Formula	Symmetry	Functional	Highest zone-centre vibration of the computed cell [cm⁻¹]
chalcopyrite CuAlS2	I-42d	HSE06	443.3